| compound | symmetry | theory | result |
|---|---|---|---|
| Sr2LaYSe4 | P2/m | r2SCAN+rVV10 | stiffness coefficient c44 54.3 GPa; stiffness coefficient c55 53.9 GPa; stiffness coefficient c66 39.5 GPa; stiffness coefficient c15 -22.0 GPa; stiffness coefficient c25 22.3 GPa; stiffness coefficient c35 0.0 GPa |
| Na2NpHfN4 | P2/m | r²SCAN | stiffness coefficient c11 339 GPa; stiffness coefficient c12 109 GPa; stiffness coefficient c13 29.2 GPa; stiffness coefficient c22 320 GPa; stiffness coefficient c23 29.3 GPa; stiffness coefficient c33 145 GPa |
| ordered Na0.5Li0.5BNH5 | P-1 | r2SCAN+rVV10 | stiffness coefficient c11 27.9 GPa; stiffness coefficient c12 11.6 GPa; stiffness coefficient c13 12.4 GPa; stiffness coefficient c22 25.4 GPa; stiffness coefficient c23 15.9 GPa; stiffness coefficient c33 44.1 GPa |
| ordered Hf0.5Zr0.5In | Cmmm | r²SCAN | stiffness coefficient c44 84.2 GPa; stiffness coefficient c55 35.1 GPa; stiffness coefficient c66 84.0 GPa |
| Y3Ir3Zn | Cmcm | r²SCAN | stiffness coefficient c44 50.5 GPa; stiffness coefficient c55 27.2 GPa; stiffness coefficient c66 47.0 GPa |
| Ba8SrCa2 | C2/m | r²SCAN | stiffness coefficient c44 9.5 GPa; stiffness coefficient c55 6.7 GPa; stiffness coefficient c66 9.5 GPa; stiffness coefficient c15 2.6 GPa; stiffness coefficient c25 0.5 GPa; stiffness coefficient c35 -2.6 GPa |
| ScPtSi | Pnma | r²SCAN | stiffness coefficient c11 226 GPa; stiffness coefficient c12 86.0 GPa; stiffness coefficient c13 98.5 GPa; stiffness coefficient c22 274 GPa; stiffness coefficient c23 164 GPa; stiffness coefficient c33 276 GPa |
| C3H19NNa2O12P2 | P-1 | r2SCAN+rVV10 | stiffness coefficient c24 -6.0 GPa; stiffness coefficient c25 -0.2 GPa; stiffness coefficient c26 -1.2 GPa; stiffness coefficient c34 0.4 GPa; stiffness coefficient c35 -3.9 GPa; stiffness coefficient c36 -0.2 GPa |
| Ta3V8W | P3m1 | r²SCAN | stiffness coefficient c11 336 GPa; stiffness coefficient c12 158 GPa; stiffness coefficient c13 172 GPa; stiffness coefficient c33 311 GPa; stiffness coefficient c44 73.6 GPa; stiffness coefficient c14 -1.4 GPa |
| BaGa2Sn2 | I4/mmm | r²SCAN | stiffness coefficient c11 67.4 GPa; stiffness coefficient c12 52.6 GPa; stiffness coefficient c13 25.2 GPa; stiffness coefficient c33 88.6 GPa; stiffness coefficient c44 32.2 GPa; stiffness coefficient c66 12.9 GPa |
| Ga4SnO7 | Pmn21 | r²SCAN | stiffness coefficient c11 98.3 GPa; stiffness coefficient c12 31.1 GPa; stiffness coefficient c13 17.0 GPa; stiffness coefficient c22 103 GPa; stiffness coefficient c23 16.0 GPa; stiffness coefficient c33 68.0 GPa |
| Zn3Fe2(SeO3)6 | P21/c | r2SCAN+U | stiffness coefficient c11 129 GPa; stiffness coefficient c12 33.2 GPa; stiffness coefficient c13 45.3 GPa; stiffness coefficient c22 71.3 GPa; stiffness coefficient c23 33.5 GPa; stiffness coefficient c33 78.5 GPa |